{"compound": "glassy InGaZnO4", "system": "In atom (neighbours O at 2.01, 2.11, 2.16 and 2.30 Å; H at 1.75 Å; nearest metal Ga at 3.01 Å; 1.75 Å from the defect) at an O vacancy holding one H (charge -1; as H on metal; the missing O was bonded to 3 In and 1 Zn; nearest metals Zn at 1.6 Å, In at 2.0 Å, In at 2.3 Å, In at 2.5 Å and Ga at 3.6 Å)", "method": "r2SCAN", "remark": "not checked against measurements; a learned potential made the glass; metals trap two of the electrons, and in HSE06 such forms are almost never as stable as charge +1; without the cell's charged background, about 0.2 eV higher per unit of positive charge; with the core hole its sign may differ", "initial-state In 1s binding-energy shift (relative to its element's mean in the defect-free film) [eV]": -0.01, "initial-state In 1s binding-energy shift (relative to the same atom without the defect) [eV]": 0.02}